{"formula": "wurtzite AlN with Zn on 12.5% of the cation sites and W on 4.17% of the cation sites", "case": "stress-free, one quasi-random Al40Zn6W2N48 cell", "xc": "r2SCAN+rVV10", "remark": "this method missed its lab check", "high-frequency dielectric constant perpendicular to the c axis": 4.75, "ε_zz^∞ (z ∥ c)": 5.13}
{"formula": "an isolated pair of neutral Ne and Kr atoms", "case": "lowest electronic state found, relative to the separate atoms", "xc": "scalar-relativistic r2SCAN", "remark": "this method missed its lab check on noble gases' repulsion below 80 eV", "interaction potential at an internuclear distance of 1 Å [eV]": 64.75, "interaction potential at an internuclear distance of 1.1 Å [eV]": 44.44, "interaction potential at an internuclear distance of 1.2 Å [eV]": 31.81, "interaction potential at an internuclear distance of 1.3 Å [eV]": 23.32, "interaction potential at an internuclear distance of 1.4 Å [eV]": 17.14, "interaction potential at an internuclear distance of 1.5 Å [eV]": 12.49}
{"formula": "gaseous ZnMeF", "case": "name: fluoro(methyl)zinc", "xc": "CCSD(T)//ωB97X-D3(BJ)", "vertical ionisation energy (VIE) [eV]": 11.39}
{"formula": "Ga adatom on a free-standing 1H-TaS2 monolayer containing a single top-layer S vacancy", "case": "TS for passing through the sheet", "xc": "rev-vdW-DF2", "atom height above the monolayer mid-plane [Å]": 0.11, "atoms-in-molecules (AIM) charge on Ga [e]": 0.09, "Hirshfeld spin population of Ga, N↑ − N↓ [μ_B]": 0.00, "net spin magnetization [μ_B]": 0, "minimum Ga–S separation [Å]": 2.28, "minimum Ga–Ta separation [Å]": 2.46}
{"formula": "CH3-terminated amorphous SiO2 (4.1 Si-CH3 nm⁻²)", "case": "Hf atom (in a molecule with no bond to the surface; bonded to O and 11 C) of intact adsorbed Hf(MeCp)2Me(OMe), adsorption density 0.69 nm⁻²", "xc": "HSE06 ΔSCF on r2SCAN+rVV10 geometries", "remark": "its lab check passed, but had no case like this; one small patch, and a learned potential made the glass; its calibration, in a metal, may not carry over; less sure for a transition metal in a compound", "Hf 4f7/2 binding energy (referenced to the vacuum level of the adsorbate-free surface, calibrated to one measured line) [eV]": 19.94}
{"formula": "baddeleyite (ZrO2)", "case": "pair made of N at the O position and an O vacancy, charge 0, spin 1/2, on the O site with 4 Zr at a mean 2.21 Å and the O site with 3 Zr at a mean 2.09 Å, about C1 symmetry, nucleus: Zr with 5 O at 2.09 to 2.18 Å and 1 N at 2.12 Å, 4.14 Å from the atom with the most spin", "xc": "r2SCAN on HSE06 geometries", "remark": "not checked against measurements", "quadrupolar coupling constant of ⁹¹Zr [MHz]": -62.9}
{"formula": "(0001)-oriented α-Al2O3 with a hydroxylated surface (15.3 bridging OH sites/nm²)", "case": "band of the O-H stretch of hydrogen-bonded OH bonded to two Al (the highest in wavenumber of 3 such; one mode per cell) at the reacting site after the step O-H* + MoF6 → O-MoF5* + HF, supercell cross-section 1.4 nm²", "xc": "r2SCAN+rVV10", "remark": "such values missed their lab check in r2SCAN+rVV10; the product may have lower forms", "ω_harm [cm⁻¹]": 3831, "ω_harm (D in place of H) [cm⁻¹]": 2791}
{"formula": "bare Cu(111) surface", "case": "reaction HfCl4 → HfCl3* + Cl* at a full inhibitor layer of 3-hexyne (bound by hexyne → C6H9* + ½ H2; 2.7 per nm²), at a gas pressure of 10 Pa, in a 1.48 nm² simulation cell", "xc": "transition-state theory on optB88-vdW//r2SCAN+rVV10", "remark": "not checked against measurements; the inhibitors move aside, over an unknown barrier; the product can fall back, so it assumes a further step that takes 1 s; with estimated vibrations", "log10(net TOF / s⁻¹) at 150 °C, without competing reactions": -6.8, "log10(net TOF / s⁻¹) at 250 °C, without competing reactions": -7.8, "log10(net TOF / s⁻¹) at 350 °C, without competing reactions": -8.5}
{"formula": "bare Ru(0001) surface", "case": "tris(dimethylamino)silane adsorbed, simulation cell cross-section 1.01 nm²", "xc": "optB88-vdW//r2SCAN+rVV10", "remark": "not checked against measurements", "energy of molecular adsorption, with negative values meaning bound [eV]": -1.58}
{"formula": "vacancy-compensated Pb-doped Pca2₁ ZrO2, Pb on 9.38% of cation sites and vacancies on 4.69% of O sites", "case": "at zero stress, single quasirandom Zr29Pb3O61 supercell without domain walls, tensor axes: 1 long axis, 3 along P (P = 0 in fluorite)", "xc": "r2SCAN+rVV10", "remark": "not checked against measurements", "second-order elastic constant C44 [GPa]": 74, "second-order elastic constant C55 [GPa]": 69, "second-order elastic constant C66 [GPa]": 87}
{"formula": "CH4 on β-Si3N4(0001) with 6.0 F and 6.0 NH per nm²", "case": "associative (non-dissociative) adsorption at 0.67 nm⁻²", "xc": "r2SCAN+rVV10", "remark": "not checked against measurements", "energy of adsorption, negative when adsorption is favorable [eV]": -0.19}
{"formula": "amorphous InGaZnO4 of low density (5.24 g/cm³)", "case": "O atom (neighbours Ga at 1.85 Å (which has 4 O), Ga at 1.85 Å (3 O), In at 2.25 Å (6 O), In at 2.47 Å (6 O); 2.79 Å from the defect) at an O vacancy holding two H (charge 0; as two H on metals; the missing O was bonded to 2 Ga and 1 Zn; nearest metals Ga at 1.9 Å, Zn at 2.1 Å, Ga at 2.2 Å, In at 3.4 Å and Ga at 3.7 Å)", "xc": "HSE06 ΔSCF on r2SCAN geometries", "remark": "not checked against measurements; a learned potential made the glass", "O 1s core-level binding energy shift relative to the O average in the defect-free film [eV]": 0.13}
{"formula": "amorphous oxide with a metal composition of In:Ga:Zn = 3:1:2", "case": "O atom (bonded to 2 In and 1 Ga; 3.05 Å from the defect) at interstitial H (charge -1; as a hydroxyl; nearest metals Ga at 2.4 Å, In at 2.6 Å, In at 2.7 Å, Zn at 3.3 Å and In at 3.6 Å)", "xc": "HSE06 on r2SCAN geometries", "remark": "such values missed their lab check; a learned potential made the glass; it may ionize in a larger cell; metals trap two of the electrons, and in HSE06 such forms are almost never as stable as charge +1", "¹⁷O QCC (C_Q) [MHz]": 4.71}
{"formula": "non-crystalline In-Zn oxide of metal composition In:Zn = 5:1", "case": "O atom (bonded to 4 In at 2.11 to 2.32 Å), pristine, quenched model 2", "xc": "HSE06 on r2SCAN geometries", "remark": "such values missed their lab check; a learned potential made the glass; the sign means little, as η is near 1", "¹⁷O QCC (C_Q) [MHz]": -1.66}
{"formula": "F⁻-induced Si–N bond scission in Si(OH)3-NHSiF3 (a cluster representing silicon nitride) in water", "case": "explicit solvation by 3 further H2O, 1 mol dm⁻³ etchant, by an associative mechanism", "xc": "ωB97M-V/SMD//B3LYP-D4", "remark": "this method missed its lab check; ωB97M-V's Si-N barriers are far below those from measured etch rates", "in vacuo electronic energy contribution to the free energy of activation at 25 °C [kJ/mol]": -95.5, "continuum solvation term of the activation Gibbs energy ΔG‡ at 25 °C [kJ/mol]": 86.5, "ΔZPVE term in ΔG‡ (25 °C) [kJ/mol]": 13.2, "ΔH‡_thermal (25 °C, excl. ZPE) [kJ/mol]": -5.1, "entropy term (-TΔS) of the free energy barrier at 25 °C [kJ/mol]": 68.9}
{"formula": "monoclinic Ga2O3", "case": "Ca at the Ga position, q = -1 defect at the Ga(oct) position", "xc": "DFT-PBEsol", "smallest eigenvalue of the on-site force-constant matrix of Ca [eV/Å²]": 10.0, "on-site force constant of Ca along the intermediate principal axis [eV/Å²]": 15.2, "largest eigenvalue of the on-site force-constant matrix of Ca [eV/Å²]": 16.4}